{"formula": "diamond cubic elemental silicon", "sg": "Fd-3m, No. 227", "case": "substitutional Ti atom, charge-state-specific ground-state geometry", "xc": "HSE06", "one third of the trace of the isotropic elastic dipole tensor, Tr(P)/3, in the 0 charge state (positive if the defect expands the lattice) [eV]": 5.7}
{"formula": "low-density amorphous InGaZnO4 (4.75 g/cm³)", "case": "In atom (neighbours O at 2.04, 2.09, 2.13, 2.19 and 2.22 Å; nearest metal Ga at 2.95 Å; 4.76 Å from the defect) at an O vacancy (charge +1; the missing O was bonded to 3 In; nearest metals In at 2.2 Å, In at 2.3 Å, In at 3.0 Å, Zn at 3.2 Å and In at 3.7 Å)", "xc": "r2SCAN", "remark": "a learned potential made the glass; this form is never the stable one in HSE06", "l = 0 component of the spin population in the atom's PAW augmentation sphere [electrons]": 0.007, "on-site p spin magnetisation within the PAW radius [electrons]": 0.002, "d-orbital spin population in the atom's PAW sphere [electrons]": 0.000}
{"formula": "surface reaction Ir(CH2CHCH2)2(ads) + O(ads) → Ir(CH2CHCH2)(ads) + CH2CH(CH2)O(ads) on Ir(211)", "xc": "optB88-vdW//rev-vdW-DF2", "remark": "the same calculation in rev-vdW-DF2 missed its lab check; only an estimate, as no saddle converged", "ΔE‡ from the separately adsorbed reactants [eV]": 2.49}
{"formula": "am-In2O3", "case": "O atom (bonded to 3 In; 3.42 Å from the defect) at interstitial H (charge +1; as a hydroxyl; nearest metals In at 2.7 Å, In at 2.8 Å, In at 3.1 Å, In at 3.2 Å and In at 3.2 Å)", "xc": "r2SCAN", "remark": "such values missed their lab check; a learned potential made the glass; includes a lasting rearrangement of the glass", "¹⁷O quadrupole coupling C_Q (eQV_zz/h) [MHz]": 6.07, "quadrupole asymmetry parameter η": 0.27}
{"formula": "Se vacancy with added H near the interface of amorphous HfO2 on monolayer WSe2", "case": "within 1L WSe2, 1.6 Å away from interface no. 1", "xc": "r²SCAN+rVV10", "remark": "one site in one model; the passivant doesn't stay bonded at the defect; its depth differs with its charge; not checked against measurements", "binding energy (positive if bound) relative to interstitial H 0.3 Å into the monolayer WSe2 (Fermi level at the VBM of monolayer WSe2) [eV]": -0.43}
{"formula": "the gas-phase dissociation GaMe2(vinyl) → GaMe(vinyl) + CH3", "xc": "ωB97M-V//ωB97X-D3(BJ)", "remark": "not checked against measurements", "ΔE_diss(0 K) [eV]": 3.27}
{"formula": "clean C54-TiSi2(001)", "case": "surface Ti atom (bonded to 7 Si, and to Cl and Al of the adsorbate; level with the adsorbate-free surface's top heavy atom) beside intact adsorbed AlCl3, θ = 0.64 nm⁻²", "xc": "r²SCAN+rVV10", "remark": "the thin slab distorts; the surface is metastable, as it has a lower form; at best metastable, as a reacted form is lower; a bond of the surface opens", "min. Ti-Si bond distance [Å]": 2.60, "max. Ti-Si bond distance [Å]": 2.78, "Ti–Cl bond length to the adsorbate [Å]": 2.47, "Ti–Al bond length to the adsorbate [Å]": 2.88}
{"formula": "isolated Ru adatom at the A step of stepped Ru(0001), the step having a square microfacet and Sb in every third edge site", "xc": "transition-state theory on PBEsol", "remark": "the same calculation in r2SCAN+rVV10 missed its lab check on barriers; the adatom is metastable, as it's lower once it enters or rearranges the surface; functionals disagree on its spin; the added element's arrangement is assumed", "terrace site-to-site jump frequency per path at 25 °C [s⁻¹]": 0.68, "terrace site-to-site jump frequency per path at 100 °C [s⁻¹]": 240, "terrace site-to-site jump frequency per path at 250 °C [s⁻¹]": 190000, "terrace site-to-site jump frequency per path at 400 °C [s⁻¹]": 7.8e+06}
{"formula": "gas-phase dissociation TiCpH3 → TiCpH2 + H", "xc": "r²SCAN-D4//ωB97X-D3(BJ)", "remark": "not checked against measurements", "ΔE_diss(0 K) [eV]": 2.48}
{"formula": "oxygen-deficient tetragonal Hf0.5Zr0.5O2 (P42/nmc), 1.56% of O sites vacant with no charge compensation", "case": "ε_xx = ε_yy = -2% referred to the polar phase's (001) plane, this phase's own lowest-energy orientation, one SQS realization, Hf16Zr16O63", "xc": "r²SCAN+rVV10", "average Bader charge of Hf [e]": 2.74, "average Bader charge of Zr [e]": 2.62, "average Bader charge of O [e]": -1.36}
{"formula": "gaseous carbon tetrafluoride (CF4)", "case": "F atom (bonded to C; one of 4 alike), gas phase, single molecule", "xc": "PBEsol ΔSCF on r²SCAN+rVV10 geometries", "F 1s XPS binding energy on the vacuum scale with single-line experimental calibration [eV]": 695.33, "F 1s binding energy shift relative to F bonded to H in gas-phase HF [eV]": 1.02}
{"formula": "the gas-phase ion-pair formation e⁻ + WO2H2 → WO2H⁺ + H⁻ + e⁻", "xc": "B2GP-PLYP-D3(BJ)//ωB97X-D3(BJ)", "remark": "not checked against measurements", "thermodynamic threshold energy at 0 K [eV]": 11.68}
{"formula": "amorphous Ga-Zn oxide (Ga:Zn = 2:1)", "case": "Ga atom (bonded to 4 O; 3.59 Å from the defect) at interstitial H (charge -1; as a hydroxyl; nearest metals Ga at 2.5 Å, Ga at 2.5 Å, Zn at 2.6 Å, Zn at 2.7 Å and Ga at 3.1 Å)", "xc": "LAK on r²SCAN geometries", "remark": "such values missed their lab check; a learned potential made the glass; metals trap two of the electrons, and in HSE06 such forms are almost never as stable as charge +1; includes a lasting rearrangement of the glass", "⁷¹Ga quadrupolar coupling constant C_Q [MHz]": -14.0}
{"formula": "dangling bond on a Si atom back-bonded to two Si atoms and one Ge atom near the interface of nitrided SiO2 with Si0.75Ge0.25(110) pseudomorphically strained to Si", "case": "0.7 Å from interface 1 on the Si0.75Ge0.25 side", "xc": "TASK", "remark": "one site in one model; the same calculation in HSE06 failed its lab check on Si and SiC", "(0/-1) charge transition level above the VBM of Si0.75Ge0.25 [eV]": 0.47}
{"formula": "Na2Si2O5 in non-crystalline form", "case": "reaction Si-O + H2O → Si-OH + H-O of one molecule with one Si-O bond, at a representative 1.56 Å Si–O bond, attacked Si coordinated by 4 O, leaving O by 1 Si and 3 Na at 112°, 113° and 144° to the bond", "xc": "transition-state theory on r²SCAN+rVV10", "remark": "not checked against measurements; a learned potential made the glass; other bonds change too; the search is unsure in glasses with a metal; the attacked bond doesn't fully break; includes a lasting rearrangement of the glass; no tunnelling or back reaction", "log10 of the reaction rate per bond in s⁻¹ at 400 °C, in equilibrium with the gas at 1 bar": -2.9, "log10 of the reaction rate per bond in s⁻¹ at 900 °C, in equilibrium with the gas at 1 bar": 0.5}
{"formula": "normal spinel magnesium aluminium oxide", "case": "C substitutional on O", "xc": "DD-RSH-CAM", "remark": "this charge state isn't settled", "shortest C–O separation, defect charge +4 [Å]": 1.27, "magnitude of the C displacement from its lattice site for defect charge +4 [Å]": 1.56, "shortest C–O separation, defect charge +3 [Å]": 1.40, "magnitude of the C displacement from its lattice site for defect charge +3 [Å]": 1.34, "shortest C–Mg separation, defect charge +1 [Å]": 2.17, "magnitude of the C displacement from its lattice site for defect charge +1 [Å]": 0.24}
{"formula": "wurtzite ZnO", "sg": "P63mc", "case": "N on O's site next to interstitial H, charge +1, spin 1/2, about Cs symmetry, nucleus: O with 4 Zn at 1.96 to 1.98 Å, 3.22 Å from the atom with the most spin, mean of 2 alike", "xc": "DD-PBE0 on HSE06 geometries", "isotropic ¹⁷O HFCC [MHz]": -4.22, "axial component of the ¹⁷O hyperfine tensor, (A∥ − A_iso)/2 [MHz]": -3.88, "¹⁷O NQCC [MHz]": -0.44, "site spin magnetisation (Voronoi-cell integration) [electrons]": 0.021}
{"formula": "bare (110) face of molybdenum", "case": "reaction Mo(C6H6)2 → C12H11Mo* + H* (by C-H scission) at a full inhibitor layer of acetylacetone (enol) (bound by Hacac → C5H7O2* + ½ H2; 3.3 per nm²), 1.54 nm² surface unit cell", "xc": "optB88-vdW//r²SCAN+rVV10", "remark": "not checked against measurements; a spectator ligand has slipped on or left its metal", "ΔE‡ (from the adsorbed state) [eV]": 3.24}
{"formula": "cobalt disilicide (CoSi2)", "case": "densely packed step exposing a triangular microfacet (step B) on the (111) facet, Co atom with 4 neighbours inside a radius of 2.76 Å, unreconstructed fluorite lattice, single-height step modelled by a stepped (553) surface, terraces 14.1 Å across capped by a whole Si-Co-Si triple layer, third most favourable edge in PBEsol with chemical potentials halfway between their limits, 4-coordinate Co as its most undercoordinated atom, 1 Si atom missing per repeat compared with the bulk and terraces", "xc": "PBEsol", "outward displacement from the bulk position normal to the vicinal surface [Å]": -0.08, "average relative bond-length change Δd/d_bulk [%]": -3.3, "centroid of the occupied d-projected DOS with respect to E_F [eV]": -1.69}
{"formula": "indium interstitial in amorphous Ta2N", "case": "geometry-optimized from the largest cavities, site average", "xc": "r2SCAN", "remark": "not checked against measurements; a learned potential made the glass", "solution energy referenced to bulk In [eV]": 1.38}
{"formula": "dissociation of adsorbed AlH(CH3)I into AlH(CH3)* and I* on Al-terminated Al3Ta(110)", "xc": "rev-vdW-DF2", "remark": "this method missed its lab check", "forward activation barrier from the adsorbed reactant [eV]": 0.34, "transition-state energy relative to the gas-phase reactant [eV]": -1.79}
{"formula": "AlN(10-10), with one OH on each top Al and one H on each top N, after adsorbing 8.6 HF per nm²", "case": "surface unit cell of 0.93 nm²", "xc": "r²SCAN+rVV10", "remark": "a rebuilt layer, which a real surface needn't reach; the starting surface has a lower form", "mean net atomic charge (Bader) of added F with 2 Al neighbors [e]": -0.91, "mean length of the F-Al bonds formed by added F with Al coordination number 2 [Å]": 1.970}
{"formula": "adlayer of H* on ScSi(010) (Sc/Si termination, c < a < b)", "case": "1.16 nm² surface supercell", "xc": "rev-vdW-DF2", "work function at an adsorbate density of 0.9 nm⁻² [eV]": 3.10, "mean Bader charge per adsorbate at 0.9 per nm² [e]": -0.63, "work function at an adsorbate density of 2.6 nm⁻² [eV]": 3.46, "mean Bader charge per adsorbate at 2.6 per nm² [e]": -0.62, "work function at an adsorbate density of 5.2 nm⁻² [eV]": 3.98, "mean Bader charge per adsorbate at 5.2 per nm² [e]": -0.60}
{"formula": "reaction Ir(Cp)* → Ir* + (Cp)* on Al/Ir-terminated IrAl(110)", "xc": "rev-vdW-DF2", "remark": "DFT didn't follow the whole path", "breaking Ir-C bond distance at the TS [Å]": 2.97, "transition-state imaginary-mode wavenumber with immobile slab atoms, sign dropped [cm^-1]": 32, "Q_ads^TS (Bader, net) [e]": -1.46, "zero-point vibrational energy correction to the forward reaction barrier [eV]": -0.07}
{"formula": "amorphous In-Ga-Zn oxide (In:Ga:Zn = 1:3:2)", "case": "O atom (neighbours Ga at 1.82 Å (which has 3 O), Ga at 1.93 Å (4 O), Zn at 2.11 Å (4 O); 1.92 Å from the defect) at an O vacancy (charge +1; the missing O was bonded to 3 Ga; nearest metals Ga at 1.7 Å, Ga at 1.8 Å, Ga at 1.9 Å, Zn at 3.5 Å and Zn at 3.5 Å)", "xc": "r2SCAN", "remark": "a learned potential made the glass; this form is never the stable one in HSE06", "l = 0 component of the spin population in the atom's PAW augmentation sphere [electrons]": 0.007, "on-site p spin magnetisation within the PAW radius [electrons]": 0.080}
{"formula": "Pca21-phase ZrO2 doped with 6.25% Al and 6.25% Y (cation-site basis) and containing 3.12% compensating O vacancies (O-site basis)", "case": "unstressed, disorder represented by a single Zr28Al2Y2O62 quasirandom cell", "xc": "LDA", "remark": "a more distorted form of the stress-free polar phase is lower", "mean strain-clamped static permittivity, electronic plus ionic": 24.9, "ε_aa(0) at fixed strain, a being the long axis": 19.9, "strain-clamped static dielectric constant ε_bb": 26.7, "clamped static relative permittivity along the polar axis c": 28.2}
{"formula": "homogeneous gas reaction MoO2Br2 + CH3 → MoO2Br + CH3Br (abstraction route)", "xc": "r²SCAN-D4//ωB97X-D3(BJ)", "remark": "the same calculation in ωB97M-V missed its lab check on transition metals' reaction enthalpies", "heat of reaction ΔH at 298 K [kJ mol⁻¹]": 89.0}
{"formula": "organosilicate glass (SiCOH) with CH3/Si = 1 (Si22C22O33H66 model)", "case": "reaction Si-CH3 + HCl → Si-Cl + CH4 of one molecule with one Si-CH3 bond, TS geometry, one site chosen for a low TS energy (before reaction: bond length 1.85 Å, Si under attack bound to 2 O and 2 C, departing C bound to 3 H and 1 Si at 111°, 111° and 113° from the bond)", "xc": "r²SCAN+rVV10", "remark": "the glass is a bond-switching model", "imaginary vibrational frequency with the remaining glass atoms frozen [cm^-1]": 171, "separation between the Si under attack and the departing C [Å]": 2.24, "separation between the Si under attack and the incoming molecule's Cl [Å]": 2.74, "d(Cl_molecule–H_transferred) [Å]": 1.93, "distance between the leaving C and the transferred H [Å]": 1.18}
{"formula": "amorphous In-Ga-Zn-O (In:Ga:Zn = 3:1:2)", "case": "In atom (bonded to 5 O; 2.61 Å from the defect) at an O vacancy holding two H (charge +2; as one H on metal and a hydroxyl; the missing O was bonded to 1 In, 1 Ga and 2 Zn; nearest metals Zn at 1.7 Å, Ga at 2.0 Å, Zn at 2.1 Å, In at 3.0 Å and Ga at 3.4 Å)", "xc": "r2SCAN", "remark": "such values missed their lab check, which had only other elements; a learned potential made the glass; includes a lasting rearrangement of the glass", "¹¹⁵In quadrupolar coupling constant C_Q [MHz]": -243, "quadrupole asymmetry parameter η": 0.13}
{"formula": "amorphous In-Ga oxide (In:Ga = 1:1)", "case": "In atom (bonded to 5 O and 1 H; to 5 O without the defect; 1.92 Å from the defect) at interstitial H (charge -1; as H on metal; nearest metals Ga at 1.6 Å, In at 1.9 Å, Ga at 2.7 Å, In at 2.9 Å and Ga at 3.0 Å)", "xc": "HSE06 on r²SCAN geometries", "remark": "such values missed their lab check, which had only other elements; a learned potential made the glass; usually not the lowest form at this charge", "¹¹⁵In quadrupolar coupling constant C_Q [MHz]": -288}
{"formula": "tetragonal P42/nmc HfO2 with Sm substituting 6.25% of the cation sites and charge-compensating vacancies on 1.56% of the O sites", "case": "unstressed, disorder represented by a single Hf30Sm2O63 quasirandom cell", "xc": "PBEsol", "remark": "not checked against measurements; the tetragonal cell is distorted, and is tetragonal only on average", "average high-frequency dielectric constant ε_∞": 5.11}
{"formula": "*CNH2 → *NH2 + *C on β-Mo2N(001) (Mo/N-terminated)", "xc": "RPBE//rev-vdW-DF2", "remark": "not checked against measurements", "ΔE_rxn (species adsorbed separately) [eV]": -0.81}